Simulation summary

crystal  space group  theory  net moment [μB/atom]
Rb4NiBi2  C2221  PBE  0.00